{"compound": "Cr3Si", "space_group": "Fm-3m", "system": "+1.6% uniaxial strain along [001]", "method": "SevenNet-0 (machine-learned potential)", "min. optical phonon freq. at Γ (imag. as negative) [1/cm]": 26.53}
{"compound": "1T-NbTe₂", "space_group": "P-3m1, #164", "method": "r²SCAN+D3(BJ)", "min. optical phonon freq. at Γ (imag. as negative) [1/cm]": 111.8}